Computed values

DFT-HSE06 run on Mo3 S4 Se4 V1 in Imm2, No. 44, Fe_Mo (next to 4 S and 2 Se), 1/6 substitution (remark: doubtful: it includes the strain energy of another functional's geometry) finished: substitutional energy = 2.28 eV
PET-MAD-S 1.6 (machine-learned potential) run on FrNa2Cu3P2 in R-3m, Ba substituting for Fr, 1 in 4 (remark: doubtful: it relaxed to a cell whose proportions differ from the given one's by over 8%) finished: substitutional energy = -0.61 eV
MS-B86bl run on BeZnGe2N4 in I-4, Sn substituting for Ge (site 2 of 2), 1 in 10 (remark: doubtful: it includes the strain energy of another functional's geometry) finished: substitutional energy = 1.24 eV
r2SCAN+SOC run on Ba2 Nb5 O9 in P4/mmm, No. 123, Lu_Ba, 1/4 substitution finished: substitutional energy = 2.32 eV
TM run on LaSe2 in P21/c, Te substituting for Se (next to 1 Se), 1 in 16 (remark: doubtful: it includes the strain energy of another functional's geometry) finished: substitutional energy = 0.54 eV
SG4 run on Cu3 Sn1 in P63/mmc, No. 194, Sb_Cu, 1/18 substitution (remark: doubtful: it includes the strain energy of another functional's geometry) finished: substitutional energy = 1.72 eV
r2SCAN+SOC run on L12 NbIr3, Li_Nb, 1/8 substitution (remark: doubtful: it includes the strain energy of another functional's geometry) finished: substitutional energy = 2.30 eV
rVV10 run on Hf1 S2 Se2 Ti1 in P3m1, No. 156, Te_S (site 2 of 4), 1/12 substitution finished: substitutional energy = 1.64 eV
rev-vdW-DF2 run on Al2 Co1 Cu1 in Fm-3m, No. 225, Zn_Cu, 1/8 substitution (remark: doubtful: it includes the strain energy of another functional's geometry) finished: substitutional energy = 0.67 eV
DFT-PBEsol run on S4 Sn1 Zr1 in P21, No. 4, Sc_Zr, 1/4 substitution finished: substitutional energy = 0.63 eV
DFT-PBEsol run on As4 In7 Sb3 in R3, No. 146, P_As (site 2 of 2), 1/8 substitution finished: substitutional energy = 0.04 eV
DFT-HSE06 run on SrGaP in Pnma, Cl substituting for P, 1 in 8 (remark: doubtful: it includes the strain energy of another functional's geometry) finished: substitutional energy = -0.35 eV
SevenNet-l3i5 (machine-learned potential) run on Ca1 In1 N1 Sr1 in Cmcm, No. 63, Pb_Ca, 1/8 substitution finished: substitutional energy = 1.81 eV
DFT-PBEsol run on Cd1 Hg2 S4 Zn1 in R3m, No. 160, Al_Zn, 1/4 substitution finished: substitutional energy = -0.06 eV
SCAN+rVV10 run on Pt2Si in P31m, Sn substituting for Pt (11-fold site), 1 in 18 (remark: doubtful: it includes the strain energy of another functional's geometry) finished: substitutional energy = 2.20 eV
DFT-PBEsol run on Au2 Nb1 in I4/mmm, No. 139, Hf_Nb, 1/9 substitution finished: substitutional energy = -0.96 eV
DFT-PBEsol run on As4 Be1 Cd1 Sn2 in I-42m, No. 121, Li_Be, 1/5 substitution finished: substitutional energy = 0.40 eV
DFT-HSE06 run on Ca5 Zn3 in Fmmm, No. 69, Ag_Zn (site 2 of 3), 1/12 substitution finished: substitutional energy = -0.21 eV
BEEF-vdW run on Ag1 La1 Mg1 Y1 in P4mm, No. 99, Pb_Mg, 1/8 substitution finished: substitutional energy = -0.88 eV
AM05 run on Cu4 Pd1 Yb1 in F-43m, No. 216, Ni_Cu, 1/16 substitution (remark: doubtful: it includes the strain energy of another functional's geometry) finished: substitutional energy = 0.00 eV
DFT-PBEsol run on As2 Ba1 O8 Zr1 in P-3, No. 147, Ti_As, 1/6 substitution finished: substitutional energy = -2.69 eV
DFT-HSE06 run on K3 O9 Sc1 Ta2 in P-3m1, No. 164, Zr_Ta, 1/6 substitution (remark: doubtful: it includes the strain energy of another functional's geometry) finished: substitutional energy = 2.31 eV
DFT (LDA) run on As5 Ga4 In2 Sb1 in C2, No. 5, Ge_As (site 1 of 3), 1/10 substitution (remark: doubtful: it includes the strain energy of another functional's geometry) finished: substitutional energy = 1.01 eV
MACE-MPA-0 (machine-learned potential) run on Mo1 N1 Ta1 in P4/nmm, No. 129, Cr_Mo, 1/8 substitution finished: substitutional energy = 0.39 eV
DFT-PBEsol run on orthorhombic ZnSiN2 in Pna21, S substituting for N (site 2 of 2), 1 in 16 finished: substitutional energy = 3.63 eV
rMS-RPBEl run on AuSnBi in P3m1, Sb substituting for Sn, 1 in 9 (remark: doubtful: it includes the strain energy of another functional's geometry) finished: substitutional energy = 0.01 eV
MACE-MPA-0 (machine-learned potential) run on Cd1 Mg6 S8 Zn1 in P4/mmm, No. 123, As_S (next to 6 Mg), 1/16 substitution finished: substitutional energy = 2.27 eV
MS1 run on MgHg2Te3 in Cm, I substituting for Te (next to 2 Hg and 2 Mg), 1 in 18 (remark: doubtful: it includes the strain energy of another functional's geometry) finished: substitutional energy = 0.29 eV
DFT-PBEsol run on alpha-zinc orthovanadate, Hf_V, 1/4 substitution finished: substitutional energy = 0.15 eV
r2SCAN+rVV10 run on Cd5 S4 Te2 Zn1 in P3m1, No. 156, Br_Te (site 2 of 2), 1/8 substitution finished: substitutional energy = -0.12 eV
DFT-PBEsol run on CaMgAl4 in F-43m, Sr substituting for Ca, 1 in 8 finished: substitutional energy = 0.33 eV
r2SCAN+rVV10 run on FeGe2 in I4/mcm, Sn substituting for Ge, 1 in 16 finished: substitutional energy = 0.32 eV